Crystal; Symmetry; Functional; Cell length a [Å]; Lattice parameter c [Å]; Density [g/cm3]; Mean NN distance [Å]
MgZr3N4; I4/mmm; DFT-r2SCAN; 4.530; 9.104; 6.294; 2.256